| Crystal | Symmetry | System | Theory | Remark | Result |
|---|---|---|---|---|---|
| monoclinic hafnium dioxide | - | Cr at the Hf position (Cr(Hf)), total magnetic moment 3 μB for q = -1 and 4 μB for q = -2 | DD-r²SCAN | such values missed their lab check | relaxation energy (charge -1, from the geometry of charge -2) 2.17 eV; relaxation energy (charge -2, from the geometry of charge -1) 1.40 eV |
| β-trisilicon tetranitride | - | Sb at the N position (Sb(N)), N site surrounded by 3 Si atoms averaging 1.74 Å away, m_tot(q = +3) = 1 μB, m_tot(q = +2) = 0 μB, q = +2 not in its ground-state configuration | r²SCAN | it has rearranged away from the named sites; such values missed their lab check | relaxation energy (charge +3, from the geometry of charge +2) 0.72 eV; Huang Rhys factor (charge +3, from the geometry of charge +2) 18; effective phonon energy (charge +3, along the +3/+2 configuration coordinate) 32 meV; relaxation energy (charge +2, from the geometry of charge +3) 0.79 eV; Huang Rhys factor (charge +2, from the geometry of charge +3) 18; effective phonon energy (charge +2, along the +3/+2 configuration coordinate) 35 meV |
| wurtzite GaN | P63mc | Ca on Ga's site next to interstitial H, net spin 1 μB at charge +1 and 0 μB at charge 0 | DD-r²SCAN | from an extrapolated curve; such values missed their lab check | relaxation energy (charge +1, from the geometry of charge 0) 0.53 eV; Huang Rhys factor (charge +1, from the geometry of charge 0) 14 |
| indium gallium zinc oxide | P2/m, No. 10 | pair made of Si at the Ga position and the O vacancy (Si(Ga)–V(O)), cation-ordered structure, O site coordinated by 2 Ga + 2 Zn, average distance 1.99 Å, total magnetic moment 1 μB for q = +2 and 0 μB for q = +1, metastable configuration for q = +2 | DD-r²SCAN | one charge is never the lowest (negative U); the pair isn't bound at some charges; such values missed their lab check | relaxation energy (charge +2, from the geometry of charge +1) 1.38 eV; Huang Rhys factor (charge +2, from the geometry of charge +1) 66; effective phonon energy (charge +2, along the +2/+1 configuration coordinate) 18 meV; relaxation energy (charge +1, from the geometry of charge +2) 1.25 eV; Huang Rhys factor (charge +1, from the geometry of charge +2) 51; effective phonon energy (charge +1, along the +2/+1 configuration coordinate) 21 meV |
| α-quartz silicon dioxide | - | Pt at an interstitial site (Pt(i)), total magnetic moment 0 μB for q = 0 and 1 μB for q = -1 | HSE06 | one charge is never the lowest (negative U); such values missed their lab check | relaxation energy (charge 0, from the geometry of charge -1) 2.04 eV |
| 4H-carborundum | - | Ag at the Si position (Ag(Si)), at a hexagonal (h) Si lattice site, total spin moment 2 μB in the +1 charge state and 3 μB in the 0 charge state | HSE06 | such values missed their lab check | relaxation energy (charge +1, from the geometry of charge 0) 0.20 eV; Huang Rhys factor (charge +1, from the geometry of charge 0) 2.9; effective phonon energy (charge +1, along the +1/0 configuration coordinate) 51 meV; relaxation energy (charge 0, from the geometry of charge +1) 0.21 eV; Huang Rhys factor (charge 0, from the geometry of charge +1) 3.0; effective phonon energy (charge 0, along the +1/0 configuration coordinate) 54 meV |
| elemental silicon | - | pair made of C at a substitutional site and Cu at an interstitial site (C(Si)–Cu(i)), total magnetic moment 0 μB for q = +1 and 1 μB for q = 0 | r²SCAN | one charge is never the lowest (negative U); the pair isn't bound at some charges; such values missed their lab check | relaxation energy (charge +1, from the geometry of charge 0) 0.03 eV; Huang Rhys factor (charge +1, from the geometry of charge 0) 0.79; effective phonon energy (charge +1, along the +1/0 configuration coordinate) 34 meV; relaxation energy (charge 0, from the geometry of charge +1) 0.02 eV; Huang Rhys factor (charge 0, from the geometry of charge +1) 0.73; effective phonon energy (charge 0, along the +1/0 configuration coordinate) 31 meV |
| β-gallia | - | Mn at the Ga position (Mn(Ga)), Ga site in a shell of 6 O, mean radius 2.00 Å, charge states 0 and -1 with net moments of 4 μB and 5 μB respectively | HISS | such values missed their lab check | relaxation energy (charge 0, from the geometry of charge -1) 1.55 eV; Huang Rhys factor (charge 0, from the geometry of charge -1) 29; effective phonon energy (charge 0, along the 0/-1 configuration coordinate) 49 meV; relaxation energy (charge -1, from the geometry of charge 0) 1.62 eV; Huang Rhys factor (charge -1, from the geometry of charge 0) 35; effective phonon energy (charge -1, along the 0/-1 configuration coordinate) 42 meV |